Computed values

Crystal  Method  Remark  Result
Mo2C(010) on SrSb2O6(11-20), fit 2  r2SCAN+rVV10  this method failed a lab check: work of separation  ideal work of separation (W_sep) 3.48 J/m²
KLaS2(0001) on SrBr2(110)  r2SCAN+rVV10  -  ideal work of separation (W_sep) 0.607 J/m²; shortest distance across the interface 2.90 Å; interface dipole (ID) -2.81 eV
P4/mbm Hf3Si2(110) on R-3m SnSb2Te4(0001)  r2SCAN+rVV10  this method failed a lab check: work of separation  ideal work of separation (W_sep) 2.83 J/m²
C2/c Bi2Ti4O11(100) on R-3m Bi2GeTe4(0001)  r2SCAN+rVV10  -  ideal work of separation (W_sep) 0.171 J/m²; shortest distance across the interface 3.20 Å; interface dipole (ID) 0.187 eV
MoP(10-10) on ScTaO4(010)  r2SCAN+rVV10  this method failed a lab check: work of separation  ideal work of separation (W_sep) 0.530 J/m²
LaFeO3(100) on BeTe(110)  r2SCAN+rVV10  -  ideal work of separation (W_sep) 1.71 J/m²; shortest distance across the interface 1.55 Å; interface dipole (ID) -1.70 eV
SrZrN2(10-14) on cubic GeTe(110)  r2SCAN+rVV10  -  ideal work of separation (W_sep) 0.929 J/m²; shortest distance across the interface 1.81 Å; interface dipole (ID) -2.07 eV
I4/mmm Pr2O2Te(102) on P-3m1 AgScSe2(10-14)  r2SCAN+rVV10  -  ideal work of separation (W_sep) 1.38 J/m²; shortest distance across the interface 1.99 Å; interface dipole (ID) -1.41 eV
P63/mmc Be(0001) on I41/amd YSi2(103)  r2SCAN+rVV10  -  ideal work of separation (W_sep) 1.70 J/m²; shortest distance across the interface 2.12 Å; contact potential difference V_CPD 1.10 eV
P6/mmm LaGa2(0001) on P21/c MoO2(10-1)  r2SCAN+rVV10  -  ideal work of separation (W_sep) 2.85 J/m²; shortest distance across the interface 2.18 Å; contact potential difference V_CPD -1.39 eV
R-3 ZnSnF6(01-12) on Cmc21 Ge2ON2(100), fit 2  r2SCAN+rVV10  -  ideal work of separation (W_sep) 2.36 J/m²; shortest distance across the interface 1.76 Å; interface dipole (ID) -0.713 eV
CuAu(101) on HfSiO4(100) (zircon structure)  r2SCAN+rVV10  this method failed a lab check: a work of adhesion's change between two substrates  separation work 0.710 J/m²; work of adhesion (capped at twice the metal surface energy) 0.714 J/m²; contact angle θ 120 degrees